DFT results

PBEsol on HSE06 geometries gives interstitial Fe in diamond cubic Si in Fd-3m (charge +1, spin 3/2, about C3v symmetry, nucleus: Si with 4 Si at 2.33 to 2.39 Å and 1 Fe at 2.47 Å, 2.47 Å from the atom with the most spin) a spin density integrated over the atom's Voronoi cell of 0.054 electrons.